Computed values

Within PBEsol, the band of the S-H stretch of weakly hydrogen-bonded SH bonded to Ge (the higher in wavenumber of 2 such; one mode per cell) at the reacting site after the step S-H* + Hf(NMe2)4 → S-Hf(NMe2)3* + HNMe2 on 2×1-reconstructed (100) face of germanium with each row consisting of identically oriented SH–Ge–Ge–H dimers (slab model with a cell area of 1.3 nm²) (remark: not checked against measurements; the product may have lower forms) is found to have an infrared intensity I_⊥ (per cell, field perpendicular to the surface plane) of 0.0 km/mol. Within HSE06, an Os dopant on a Ti site (OsTi) in rutile (titanium(IV) oxide) (charge +3, spin 1/2, about D2h symmetry, nucleus: Ti with 6 O at 1.85 to 2.07 Å, 3.07 Å from the atom with the most spin, mean of 2 alike) (remark: hardly checked against measurements for such a metal) is found to have a smallest-magnitude principal value of the ⁴⁷Ti hyperfine tensor of -10.1 MHz, a principal titanium-47 hyperfine parameter of intermediate magnitude of -11.3 MHz, a ⁴⁷Ti principal hyperfine coupling constant (largest in magnitude) of -15.6 MHz and a core contribution to A_iso(⁴⁷Ti) of 0.30 MHz. the reaction Ni(iPr-dad)2* → Ni(CH3CH(CH3)NCHCHNC(CH3)CH3)(iPr-dad)* + H* on Ni/Si-terminated NiSi(111) precovered with 7.8 Ni per nm² (1.54 nm² cell, iPr-dad: 1,4-diisopropyl-1,4-diazabutadiene) was studied in optB88-vdW//rev-vdW-DF2 (remark: the same calculation in rev-vdW-DF2 missed its lab check on clean surfaces' barriers; the barrier may be too high, as the path starts above the reactants' lowest state; it binds differently on the clean surface), where its E_TS(covered) − E_TS(clean), both relative to the gas phase equals -0.43 eV. Within LAK on r2SCAN geometries, an O atom (bonded to 1 In, 2 Ga and 1 Zn; 3.61 Å from the defect) at interstitial H (charge -1; as a hydroxyl; nearest metals In at 2.3 Å, Ga at 2.5 Å, Ga at 2.6 Å, Ga at 2.7 Å and Zn at 3.0 Å) in amorphous In-Ga-Zn oxide (In:Ga:Zn = 2:3:1) (remark: such values missed their lab check; a learned potential made the glass; metals trap two of the electrons, and in HSE06 such forms are almost never as stable as charge +1; includes a lasting rearrangement of the glass) is found to have a ¹⁷O quadrupolar coupling constant C_Q of -2.40 MHz.